Calculated properties

monoclinic HfO<sub>2</sub> (P2<sub>1</sub>/c, No. 14), defect pair of a S dopant on an O site and a F dopant on an O site (S<sub>O</sub>–F<sub>O</sub>), charge state -1, at the O site coordinated by 3 Hf at 2.04–2.14 Å by r2SCAN => Hf Bader charge (one atom, 1.8 Å from the defect center) 2.20 e, O Bader charge (one atom, 2.4 Å from the defect center) -1.32 e, partial charge q from Bader analysis of one Hf atom 2.9 Å away from the defect center, the lower in signed value of 2 types there 2.48 e, Bader charge on a single Hf atom at 2.9 Å from the defect centre, the higher of 2 distinct values there 2.65 e, Hf Bader charge (one atom, 3.1 Å from the defect center) 2.44 e, O Bader charge (one atom, 3.1 Å from the defect center) -1.39 e